Simulation summary

Task: estimate the LAK result for MgCdS2 in R-3m.
Answer: volume 19.5 Å³/atom

Task: estimate the DFT-PBE result for In4Te2SeS in Pm.
Answer: electron effective mass 0.24 m_e

Task: estimate the DFT-PBEsol result for corundum-type Ti2O3 in R-3c (+1% biaxial strain in the (10-10) plane, other dimensions held).
Answer: energy relative to the unstrained cell 3.175 meV/atom and mean in-plane stress, positive in tension 4.993 GPa

Q: What does PBE+D3(BJ) give for TaMoSe4 in P-3m1 ((0001)-plane biaxial strain: +0.75%) (remark: doubtful)?
A: The density of states within about 0.4 eV of the Fermi level is 0.351 states/eV per atom.